| Compound | Space group | System | Theory | Remark | Result |
|---|---|---|---|---|---|
| Mn8CoNi3Al4 | P-43m | +0.8% uniaxial strain along [110] | GGA-PBEsol | doubtful | DOS within ~0.4 eV of E$_{F}$ 0.849 states/eV per atom; spin polarization ratio near the Fermi energy -0.73 %; largest local spin magnetic moment μ$_{spin}$ 2.619 μ_B; E$_{strain}$ 0.265 meV per atom; uniaxial stress σ (positive in tension) 1.050 GPa |
| Y$_{6}$ScInN$_{8}$ | P2/m, No. 10 | +0.8% uniaxial deformation along [100] | r²SCAN | - | harmonic average of the effective mass of holes over crystal directions 0.489 m_e; E$_{strain}$ 0.723 meV per atom; uniaxial stress σ (positive in tension) 2.249 GPa |
| Ti$_{5}$Fe$_{3}$ | Cmmm, No. 65 | - | HSE | doubtful: it includes the strain energy of another functional's geometry | formation energy from the elements 0.22 eV atom⁻¹ |
| K$_{2}$BaSiSe$_{4}$ | I$\bar{4}$2m, No. 121 | - | SG4 | - | harmonic average of the effective mass of holes over crystal directions 1.012 m_e |
| K2PdZn2Cl8 | C2/m | - | PET-OMat-S (machine-learned potential) | - | cell volume per atom 32.5 Å^3/atom |
| Ir$_{3}$Pd | Pmmn, No. 59 | - | r²SCAN | - | B$_{0}$ 319 GPa |
| ZrIrSi | Pnma, No. 62 | constrained to the NbIrSi lattice | MS1 | - | DOS within ~0.4 eV of E$_{F}$ 0.489 states/eV per atom |
| Y$_{4}$Ag$_{2}$InGa | R$\bar{3}$m, No. 166 | - | r²SCAN | - | a 5.171 angstrom; c-axis length 25.28 angstrom; crystal density 6.435 g/cm³; mean nearest-neighbour distance 3.106 angstrom |
| TiNb$_{3}$S$_{8}$ | P$\bar{3}$m1, No. 164 | under biaxial strain of -3% in the (0001) plane | TPSS | - | DOS within ~0.4 eV of E$_{F}$ 0.437 states/eV per atom |
| InTe | - | two-dimensional crystal | HSE06@PBE | - | EA 3.69 eV |
| K$_{5}$AgO$_{2}$Se | P4/mmm, No. 123 | constrained to the K$_{5}$AgO$_{2}$Po lattice | HSE | - | average electron effective mass 0.53 m_e |
| Cd$_{4}$Hg$_{2}$SeTe$_{5}$ | Cm, No. 8 | - | GGA-PBEsol | - | cell volume per atom 33.4 Å^3/atom |